First-principles data

B19 TiPd [Pmma]
functional: r2SCAN0
E_f: -0.6 eV/atom

ErSi [Cmcm, No. 63]
functional: PBE0
E_f: -0.9 eV/atom

PaCdNa2S4 [P2/m, No. 10]
functional: r²SCAN
E_f: -1.5 eV/atom

PdNiI4 [C2/m, No. 12]
functional: r2SCAN+U+rVV10
E_f: -0.2 eV/atom